Relaxed structures from a DFT study of the step ZnEt2 → ZnEt* + Et* on bare Ir(111)

They can include metastable forms, forms that only their symmetry keeps from distorting, and reference structures, such as a clean host or a free molecule. Many lattices were held, and may come from another functional. Learned potentials proposed many of the starting structures, and made any amorphous part.

A slab (4 C, 10 H, 64 Ir and 1 Zn atoms), relaxed in r2SCAN+rVV10 with the first 32 atoms held:
79
Lattice="10.8437 0 0 -5.4218 9.3909 0 0 0 22" pbc="T T F"
Ir 0 1.565 4.75
Ir 2.711 1.565 4.75
Ir 5.422 1.565 4.75
Ir 8.133 1.565 4.75
Ir -1.355 3.913 4.75
Ir 1.355 3.913 4.75
Ir 4.066 3.913 4.75
Ir 6.777 3.913 4.75
Ir -2.711 6.261 4.75
Ir 0 6.261 4.75
Ir 2.711 6.261 4.75
Ir 5.422 6.261 4.75
Ir -4.066 8.608 4.75
Ir -1.355 8.608 4.75
Ir 1.355 8.608 4.75
Ir 4.066 8.608 4.75
Ir 1.355 0.783 6.964
Ir 4.066 0.783 6.964
Ir 6.777 0.783 6.964
Ir 9.488 0.783 6.964
Ir 0 3.13 6.964
Ir 2.711 3.13 6.964
Ir 5.422 3.13 6.964
Ir 8.133 3.13 6.964
Ir -1.356 5.478 6.964
Ir 1.355 5.478 6.964
Ir 4.066 5.478 6.964
Ir 6.777 5.478 6.964
Ir -2.711 7.826 6.964
Ir 0 7.826 6.964
Ir 2.711 7.826 6.964
Ir 5.422 7.826 6.964
Ir 0.011 -0.001 9.168
Ir 2.71 0.003 9.158
Ir -1.345 2.343 9.155
Ir 4.064 2.344 9.159
Ir 6.783 2.346 9.157
Ir 1.36 2.355 9.171
Ir -2.701 4.694 9.159
Ir 0.013 4.688 9.17
Ir 2.703 4.685 9.174
Ir 5.422 4.697 9.162
Ir -4.064 7.043 9.153
Ir -1.349 7.036 9.156
Ir 1.361 7.035 9.154
Ir 4.073 7.037 9.154
Ir 0.004 9.387 9.156
Ir 2.721 9.389 9.155
Ir -0.009 1.588 11.346
Ir 2.728 1.556 11.338
Ir 5.428 1.561 11.339
Ir 8.126 1.566 11.34
Ir -1.362 3.908 11.335
Ir 4.084 3.91 11.337
Ir 6.781 3.912 11.341
Ir -2.708 6.259 11.341
Ir 0.003 6.27 11.335
Ir 2.714 6.269 11.336
Ir 5.426 6.252 11.343
Ir -1.351 8.604 11.34
Ir 1.358 8.607 11.337
Ir -4.039 8.589 11.374
Ir 4.043 8.591 11.359
Ir 1.367 3.909 11.484
Zn -5.368 9.364 13.44
C 1.341 3.93 13.611
H 0.393 3.465 13.901
H 1.293 4.986 13.898
H 2.573 2.179 14.019
H 3.468 3.703 14.024
C 2.507 3.242 14.287
H 9.18 2.12 14.754
H 8.285 0.61 14.861
C 10.417 0.398 15.285
C 9.107 1.178 15.309
H 2.4 3.302 15.379
H 0.399 0.972 15.721
H 4.918 8.845 15.834
H 8.808 1.429 16.335

A slab (4 C, 10 H, 64 Ir and 1 Zn atoms), relaxed in rev-vdW-DF2 with the first 32 atoms held:
79
Lattice="10.8437 0 0 -5.4218 9.3909 0 0 0 22" pbc="T T F"
Ir 0 1.565 4.75
Ir 2.711 1.565 4.75
Ir 5.422 1.565 4.75
Ir 8.133 1.565 4.75
Ir -1.355 3.913 4.75
Ir 1.355 3.913 4.75
Ir 4.066 3.913 4.75
Ir 6.777 3.913 4.75
Ir -2.711 6.261 4.75
Ir 0 6.261 4.75
Ir 2.711 6.261 4.75
Ir 5.422 6.261 4.75
Ir -4.066 8.608 4.75
Ir -1.355 8.608 4.75
Ir 1.355 8.608 4.75
Ir 4.066 8.608 4.75
Ir 1.355 0.783 6.964
Ir 4.066 0.783 6.964
Ir 6.777 0.783 6.964
Ir 9.488 0.783 6.964
Ir 0 3.13 6.964
Ir 2.711 3.13 6.964
Ir 5.422 3.13 6.964
Ir 8.133 3.13 6.964
Ir -1.356 5.478 6.964
Ir 1.355 5.478 6.964
Ir 4.066 5.478 6.964
Ir 6.777 5.478 6.964
Ir -2.711 7.826 6.964
Ir 0 7.826 6.964
Ir 2.711 7.826 6.964
Ir 5.422 7.826 6.964
Ir 0.01 -0.001 9.182
Ir 2.71 0.002 9.173
Ir -1.346 2.343 9.17
Ir 4.064 2.345 9.173
Ir 6.782 2.346 9.171
Ir 1.36 2.357 9.187
Ir -2.702 4.694 9.174
Ir 0.013 4.688 9.185
Ir 2.703 4.686 9.189
Ir 5.422 4.696 9.176
Ir -4.064 7.043 9.169
Ir -1.35 7.037 9.172
Ir 1.36 7.036 9.169
Ir 4.072 7.038 9.17
Ir 0.003 9.387 9.171
Ir 2.72 9.389 9.17
Ir -0.009 1.586 11.374
Ir 2.726 1.558 11.366
Ir 5.427 1.562 11.368
Ir 8.125 1.567 11.368
Ir -1.362 3.909 11.364
Ir 4.082 3.911 11.366
Ir 6.78 3.913 11.371
Ir -2.709 6.259 11.371
Ir 0.002 6.27 11.363
Ir 2.712 6.268 11.364
Ir 5.424 6.253 11.371
Ir -4.043 8.592 11.401
Ir -1.352 8.605 11.37
Ir 1.356 8.608 11.367
Ir 4.045 8.594 11.386
Ir 1.367 3.911 11.518
Zn -5.36 9.358 13.503
C 1.34 3.937 13.657
H 0.382 3.471 13.945
H 1.292 5.002 13.939
H 2.581 2.178 14.065
H 3.477 3.717 14.078
C 2.508 3.248 14.338
H 9.179 2.146 14.82
H 8.265 0.63 14.926
C 10.405 0.404 15.357
C 9.098 1.196 15.377
H 2.394 3.306 15.439
H 0.4 0.974 15.793
H 4.898 8.841 15.903
H 8.8 1.449 16.412

A slab (4 C, 10 H, 64 Ir and 1 Zn atoms), relaxed in PBEsol with the first 32 atoms held:
79
Lattice="10.8437 0 0 -5.4218 9.3909 0 0 0 22" pbc="T T F"
Ir 0 1.565 4.75
Ir 2.711 1.565 4.75
Ir 5.422 1.565 4.75
Ir 8.133 1.565 4.75
Ir -1.355 3.913 4.75
Ir 1.355 3.913 4.75
Ir 4.066 3.913 4.75
Ir 6.777 3.913 4.75
Ir -2.711 6.261 4.75
Ir 0 6.261 4.75
Ir 2.711 6.261 4.75
Ir 5.422 6.261 4.75
Ir -4.066 8.608 4.75
Ir -1.355 8.608 4.75
Ir 1.355 8.608 4.75
Ir 4.066 8.608 4.75
Ir 1.355 0.783 6.964
Ir 4.066 0.783 6.964
Ir 6.777 0.783 6.964
Ir 9.488 0.783 6.964
Ir 0 3.13 6.964
Ir 2.711 3.13 6.964
Ir 5.422 3.13 6.964
Ir 8.133 3.13 6.964
Ir -1.356 5.478 6.964
Ir 1.355 5.478 6.964
Ir 4.066 5.478 6.964
Ir 6.777 5.478 6.964
Ir -2.711 7.826 6.964
Ir 0 7.826 6.964
Ir 2.711 7.826 6.964
Ir 5.422 7.826 6.964
Ir 2.711 0.004 9.144
Ir -1.346 2.343 9.143
Ir 4.065 2.345 9.145
Ir 6.783 2.346 9.143
Ir -2.701 4.694 9.144
Ir 5.421 4.695 9.148
Ir -4.063 7.043 9.14
Ir -1.349 7.036 9.142
Ir 1.361 7.036 9.14
Ir 4.073 7.038 9.142
Ir 0.004 9.387 9.141
Ir 2.72 9.39 9.141
Ir 0.01 0 9.154
Ir 1.36 2.356 9.162
Ir 0.012 4.688 9.157
Ir 2.702 4.685 9.161
Ir -0.01 1.583 11.328
Ir 2.729 1.554 11.314
Ir 5.429 1.561 11.311
Ir 8.125 1.567 11.313
Ir -1.362 3.908 11.31
Ir 4.087 3.911 11.315
Ir 6.783 3.913 11.313
Ir -2.707 6.258 11.314
Ir 0.003 6.271 11.309
Ir 2.714 6.273 11.31
Ir 5.427 6.253 11.316
Ir -4.038 8.589 11.339
Ir -1.35 8.604 11.313
Ir 1.358 8.607 11.311
Ir 4.046 8.593 11.335
Ir 1.369 3.911 11.439
Zn -5.395 9.363 13.421
C 1.415 3.927 13.557
H 3.572 3.749 13.848
H 2.7 2.196 13.908
H 0.482 3.429 13.875
H 1.343 4.989 13.85
C 2.623 3.271 14.177
H 2.588 3.339 15.284
C 10.708 0.157 15.356
H 8.534 0.409 15.429
H 9.43 1.937 15.359
H 0.786 0.664 15.695
C 9.455 0.912 15.769
H 5.305 8.521 15.762
H 9.385 1.004 16.871
